## Na2HfZr3N6 [Cm, #8]
SOGGA results
remark: doubtful: it includes the strain energy of another functional's geometry
NaHf2N3–NaZr2N3 mixing energy (P-3m1 endmembers as reference): 0.980 meV per atom